Calculated properties

According to HSE06, the (11-20) surface of YScCTe [P63mc] (3.7 Å film) has a calculated E$_{g}$ of 2.3 eV.
According to rMS-RPBEl, a (010)-oriented surface of Al$_{2}$Ga$_{2}$AsSb$_{3}$ [No. 8] (4.3 Å film) has a calculated E$_{g}$ of 1.5 eV.
According to HISS, a (100)-oriented surface of InCu [No. 87] (9.4 Å film) has a calculated E$_{g}$ of 0.0 eV.
At the HSE06 level, the (10-10) surface of Na3Ba3PBi2 [P-62m] (14.5 Å film) shows a calculated E$_{g}$ of 0.7 eV.
According to r2SCAN+SOC, a (100)-oriented surface of Cu$_{2}$HfSi$_{2}$ [No. 139] (5.5 Å film) has a calculated E$_{g}$ of 0.0 eV.
At the GW (G0W0@r2SCAN) level, PtK$_{2}$ [No. 225] shows a calculated E$_{g}$ of 2.1 eV.
At the HSE06 level, Ba4Zn2Bi3Sb [Cm] shows a calculated E$_{g}$ of 0.4 eV.
According to HSE06, a (110)-oriented surface of W$_{3}$VTa$_{2}$ [No. 123] (8.9 Å film) has a calculated E$_{g}$ of 0.0 eV.
At the HSE06 level, a (101)-oriented surface of Ni$_{2}$PdCo$_{3}$ [No. 123] (9.8 Å film) shows a calculated E$_{g}$ of 0.0 eV.
At the GGA-PBEsol level, a (101)-oriented surface of Al$_{3}$CuCo$_{2}$ [No. 123] (13.4 Å film) shows a calculated E$_{g}$ of 0.0 eV.
According to vdW-DF, a (110)-oriented surface of Rh$_{2}$Ir$_{3}$ [No. 139] (5.7 Å film) has a calculated E$_{g}$ of 0.0 eV.
According to GAM, a (100)-oriented surface of GaNbZr [No. 129] (7.6 Å film) has a calculated E$_{g}$ of 0.0 eV.
At the HSE06 level, a (100)-oriented surface of In$_{2}$PdPtBa [No. 129] (7.1 Å film) shows a calculated E$_{g}$ of 0.0 eV.
At the v2-sregTM level, a (100) film of AlMo (about 8 Å thick, with Pt for the outermost Al) shows a calculated E$_{g}$ of 0.0 eV.
At the HSE06 level, a (100)-oriented surface of Cd$_{5}$S$_{2}$Se$_{3}$ [No. 5] (4.7 Å film) shows a calculated E$_{g}$ of 2.4 eV.
At the HSE12 level, Ba5Bi2O2 [C2/m] shows a calculated E$_{g}$ of 1.6 eV.
According to r²SCAN, Hf4InGaN2 [P-6m2] has a calculated E$_{g}$ of 0.0 eV.
At the HISS level, InCsBr$_{3}$ [No. 2] shows a calculated E$_{g}$ of 4.1 eV.
According to optB88-vdW, Pt$_{2}$S$_{3}$Te [No. 1] has a calculated E$_{g}$ of 0.0 eV.
According to r²SCAN, a (101) film of CaGe3 (about 13 Å thick, with Ga for the outermost Ge) has a calculated E$_{g}$ of 0.0 eV.
According to r²SCAN, the (11-20) surface plane of rhombohedral RaSnF6 [R-3, no. 148] (3.8 Å thick film) has a calculated E$_{g}$ of 6.5 eV.
According to HSE06, a (11-20)-oriented surface of TiZrAs$_{2}$ [No. 186] (3.7 Å film) has a calculated E$_{g}$ of 0.0 eV.
At the HSE12s level, a (001)-oriented surface of Sn$_{4}$Pt$_{3}$ [No. 12] (16.2 Å film) shows a calculated E$_{g}$ of 0.0 eV.
At the GGA-PBEsol level, the (010) surface of Nb10C7 [C2/m] (15.5 Å film) shows a calculated E$_{g}$ of 0.0 eV.
At the HSE12s level, a (101)-oriented surface of AuLaO [No. 129] (14.1 Å film) shows a calculated E$_{g}$ of 0.7 eV.
According to HSE06, CrNiP [Pnma] (remark: not the ground state) has a calculated E$_{g}$ of 0.0 eV.
At the EV93 level, a (001)-oriented surface of AlPt$_{6}$Y$_{2}$ [No. 12] (6.0 Å film) shows a calculated E$_{g}$ of 0.0 eV.
At the MS1 level, Hf3ZrTi2Ni2 [I4mm] shows a calculated E$_{g}$ of 0.0 eV.
According to HSE06, a (010)-oriented surface of Si$_{3}$CSn$_{2}$ [No. 8] (5.8 Å film) has a calculated E$_{g}$ of 0.0 eV.
According to MS-B86bl, a (10-10)-oriented surface of PtSc$_{6}$Se$_{2}$ [No. 189] (19.4 Å film) has a calculated E$_{g}$ of 0.0 eV.
According to GGA-PBEsol, a (010)-oriented surface of NiIrY$_{2}$ [No. 11] (4.1 Å film) has a calculated E$_{g}$ of 0.0 eV.
According to rev-vdW-DF2, a (100)-oriented surface of IrRuCaSi$_{2}$ [No. 119] (8.2 Å film) has a calculated E$_{g}$ of 0.0 eV.